formula, space group, theory, remark, ΔE (vs. Cc phase) [meV/atom]
ordered Si0.5Ge0.5, P63/mmc, DFT-PBE, doubtful: it includes the strain energy of another functional's geometry, 357.9
SnSSe, I212121, MACE-MPA-0+D3(BJ) (machine-learned potential), -, -2.26